* Ga3Al2BAs6 (P3m1, no. 156): GFN1-xTB (tight binding) stiffness matrix element C44 27.00 GPa, VRH Poisson's ratio 0.313, Vickers hardness H_V from an empirical formula 4.566 GPa, longitudinal sound velocity v_l (polycrystalline) 4.866 km s⁻¹, polycrystalline shear wave velocity 2.541 km s⁻¹, elastic Debye temperature θ_D 304.9 K
* cadmium telluride (Pmmn, no. 59): r2SCAN meta-GGA ρ 5.216 g/cc, mean nearest-neighbour distance 2.821 Å, unit cell dimension a 4.627 Å, b lattice parameter 14.34 Å, c 6.911 Å, average distance from the Cd site to its 4 nearest neighbors 2.852 Å; vs observed: CdTe (zincblende, F-43m): density 5.87 g/cm³
* Zn3CdO2S2 (C2, no. 5), +3% biaxial strain in the (001) plane: r2SCAN meta-GGA total energy per atom referenced to zero strain 9.969 meV per atom, average in-plane stress (tensile positive) 3.248 GPa
* Si4Ge3Sn (Cm, no. 8): DFT (PBEsol) heat of formation 0.15 eV/atom
* KScMnCl6 (P312, no. 149): revPBE0 volume per atom 30.5 Å3/atom
* Sr2BiSbO6 (R-3, no. 148): HSE06 hybrid DFT ρ 6.784 g/cc, mean nearest-neighbour distance 2.127 Å, unit cell dimension a 5.988 Å, c 14.24 Å, average distance from the Sr site to its 3 nearest neighbors 2.497 Å
* Ga5Al3TeSe7 (P3m1, no. 156), -2.25% biaxial strain in the (0001) plane: r2SCAN+D3(BJ) (remark: without LO-TO splitting) highest-frequency Γ mode without LO–TO splitting 469 cm-1
* CdZnTe2 (Pmc21): HSE06 hybrid DFT theoretical smallest valence-to-conduction band gap at the same k-point 1.817 eV
* TiWAl (Cmcm, no. 63), on the lattice of VWAl: r2SCAN meta-GGA N(E) within ~0.2 eV of E_F 0.716 states/eV per atom, direction-averaged ω_p 4.668 eV, ρ × λ (directional average) 9.819 10⁻¹⁶ Ω m²
* K2InBr5 (C2, no. 5): PET-MAD-S 1.6 (machine-learned potential) (remark: without LO-TO splitting) highest-frequency Γ mode without LO–TO splitting 216 cm-1
* YZr2N3 (I4/mmm, no. 139), -1% biaxial strain in the (001) plane: DFT (PBEsol) lowest q = 0 optical phonon frequency ν_opt (minus sign if imaginary) 178.0 cm-1
* CdBe6S7 (R3m): r2SCAN+rVV10 hole conductivity effective mass (directional harmonic mean) 0.740 m_0